First-principles data

## HgZn3Se2Te2 (Pmm2), neutral Zn vacancy (site 3 of 3), 32-atom cell, from the pure elements
PBE+D3 results
remark: doubtful: it includes the strain energy of another functional's geometry
ΔEf: 2.28 eV